First-principles data

1. Ti-Mo-Pt-Al compound TiMoPtAl3 (No. 38): PBEsol Debye temperature derived from elastic moduli 438.1 K
2. In6As5Sb (No. 25): PBEsol Debye temperature derived from elastic moduli 227.6 K
3. CaMg5N2Bi2 (No. 139): PET-OMAD-S (machine-learned potential) Debye temperature derived from elastic moduli 385.4 K
4. W-Ru-Al-Ga compound W2Ru6Al3Ga (No. 107): PET-MAD-S 1.6 (machine-learned potential) Debye temperature derived from elastic moduli 419.3 K
5. Ga4AlSb4As (No. 119): LDA Debye temperature derived from elastic moduli 283.0 K
6. Zr-Ga-Al compound ZrGaAl2 (No. 139): PBEsol Debye temperature derived from elastic moduli 511.7 K
7. SnPtSe4 (Imma): PBEsol Debye temperature derived from elastic moduli 204.4 K
8. KTlGeCl5Br (No. 44): rev-vdW-DF2 Debye temperature derived from elastic moduli 176.4 K